First-principles data

pristine (111) facet of Cu, ordered monolayer of the phosphonic acid C11H25O3P (R-PO(OH)2 → RPO3H* + ½ H2, R = undecyl), 4.55 molecules per square nanometre, with 1 in the computational cell
functional: optB88-vdW on rev-vdW-DF2 geometries
remark: this kind of calculation missed its lab check; such changes were mostly too negative; noisy by about 0.05 eV
overlayer-induced change in work function ΔW: -0.98 eV

bare anatase TiO2(101), ordered monolayer of the thiol C11H22S (R-SH → RS* + H*, R = undec-10-enyl, H* on a surface anion), 2.58 molecules per nm², 1 per cell
functional: optB88-vdW on rev-vdW-DF2 geometries
remark: this kind of calculation missed its lab check; such changes were mostly too negative; protons moved, so the layer isn't quite the equation's product
ΔWF upon coating (vacuum-level offset, band bending not included): -1.16 eV

clean (-111) surface of monoclinic HfO2, ordered monolayer of the carboxylic acid C12H24O2 (R-COOH → RCOO* + H*, R = undecyl, H* on a surface anion), 2.29 molecules per square nanometre, with 1 in the computational cell
functional: optB88-vdW on rev-vdW-DF2 geometries
remark: this kind of calculation missed its lab check; such changes were mostly too negative
ΔWF upon coating (vacuum-level offset, band bending not included): -1.45 eV

pristine (110) facet of Mo, ordered monolayer of the alkyne C10H18 (R-C≡CH → RCC* + ½ H2, R = octyl), 4.77 molecules per square nanometre, with 1 in the computational cell
functional: optB88-vdW on rev-vdW-DF2 geometries
remark: this kind of calculation missed its lab check; such changes were mostly too negative; noisy by about 0.05 eV
overlayer-induced change in work function ΔW: -0.87 eV